DFT results

- trigonal platinum zinc germanide Pt₂Zn₂Ge (space group P3̄m1, #164): BLYP (remark: doubtful: it relaxed to a cell whose proportions differ from the given one's by over 8%) E_f -0.40 eV atom⁻¹
- trigonal Sn₂CdS₂Se (space group P3m1, #156): PET-MAD-S 1.6 (machine-learned potential) E_f -0.51 eV atom⁻¹
- RhAg5 (space group P4/mmm): SevenNet-l3i5 (machine-learned potential) E_f 0.13 eV atom⁻¹
- AgPbSeF (space group P4/nmm): HSE06 hybrid DFT (remark: doubtful: it includes the strain energy of another functional's geometry) E_f -1.11 eV atom⁻¹
- tetragonal magnesium zinc oxide MgZnO₂ (space group P4/mmm, #123): DFT-LDA E_f -2.32 eV atom⁻¹
- orthorhombic Ca-Ag-Zn-Al compound CaAgZn₂Al (space group Imm2, #44): HSE06 hybrid DFT (remark: doubtful: it includes the strain energy of another functional's geometry) E_f -0.19 eV atom⁻¹
- KNaMg2As2 (space group P4mm): DFT-LDA E_f -0.68 eV atom⁻¹
- tetragonal rubidium copper chloride RbCuCl₂ (space group P4/nmm, #129): HSE06 hybrid DFT E_f -1.34 eV atom⁻¹